First-principles data

Task: estimate the r²SCAN, for the best-conducting or the mean polarisation result for Bi3 La4 O4 Sr2 Te1 (P4/mmm, No. 123).
Answer: energy of the first plasmon for the polarisation of highest conductivity or averaged over polarisations 1.97 eV